DFT results

Task: estimate the DFT (r2SCAN) result for CsIr2GeSb (I4mm).
Answer: magnetic moment per atom 0.00 μB per atom

Q: What does DFT (r2SCAN) give for M-type lutetium orthotantalate?
A: The heat of formation is -3.52 eV/atom.

Task: estimate the r2SCAN+U result for potassium cobalt fluoride (KCo2F6) (P42/mmc, #131).
Answer: heat of formation -2.45 eV/atom

Task: estimate the DFT (r2SCAN) result for intermetallic Th3RuPt2Al3 (P-62m, #189).
Answer: theoretical density 11.12 g/cc, atomisation energy per atom 6.13 eV/atom and electronic density of states at the Fermi level N(EF) 0.642 per eV per atom

Task: estimate the hybrid DFT (HSE06) result for TmScTeS2 (Imm2) (remark: 4f levels left out).
Answer: theoretical direct gap Eg^dir 2.48 eV

Q: What does r2SCAN+U+rVV10 give for manganese zirconium tungsten iodide (MnZrW2I12) (P2/m, #10)?
A: The theoretical density is 5.58 g/cc.

Task: estimate the a learned potential, which relaxed it where DFT didn't result for cesium iridium oxide (CsIrO3) (Cmcm, #63).
Answer: equilibrium volume predicted by a machine-learned interatomic potential 20.69 Å³/atom, E_form (relaxed and evaluated with an ML potential) -0.909 eV/atom and MLIP hull distance at the MLIP-optimized geometry 221 meV per atom

Q: What does DFT (r2SCAN) give for Mn4InAl3 (Pmmm)?
A: The theoretical energy gap is 0.00 eV.

Task: estimate the r2SCAN+D4 result for C6H3N2Br5 (P1, #1).
Answer: heat of formation 0.22 eV/atom

Q: What does DFT (r2SCAN) give for EuB2O3F2 (P21/c)?
A: The theoretical density is 5.43 g/cc, the ΔE vs. competing phases is 31 meV per atom and the atomisation energy per atom is 6.21 eV/atom.

Task: estimate the DFT (PBEsol) result for intermetallic Tm2Ir3Cu (R-3m, #166).
Answer: volume 16.6 Å³/atom

Task: estimate the DFT (r2SCAN) result for strontium iridium niobium oxide (Sr2IrNbO6) (P21/c, #14).
Answer: theoretical density 7.33 g/cc, ΔE vs. competing phases 4 meV per atom and atomisation energy per atom 6.04 eV/atom

Q: What does DFT (r2SCAN) give for intermetallic YPt2Sn (P63/mmc, #194)?
A: The volume is 20.2 Å³/atom.

Q: What does hybrid DFT (HSE06) give for lithium gadolinium chloride (LiGdCl4) (I41/a, #88)?
A: The theoretical energy gap is 5.82 eV.

Task: estimate the r2SCAN+rVV10 result for Ba2PdO3 (Immm).
Answer: magnetic moment per atom 0.00 μB per atom

Task: estimate the DFT (r2SCAN) result for PuB2C2 (P4/mbm).
Answer: maximum magnetic moment on an individual atom 4.76 Bohr magnetons, magnetisation μ0M 0.00 T, absolute DOS spin polarization at EF 0.0 % and energy by which FM order is favored over the best competing order -23 meV per magnetic atom